Computed values

| crystal | space group | functional | remark | result |
|---|---|---|---|---|
| BNbO4 | F-43m | DFT (PBEsol) | without LO-TO splitting | top zone-centre optical mode 1116 cm⁻¹ |
| MoCo | Pmma | RPA@r2SCAN | - | formation energy per atom 0.10 eV per atom |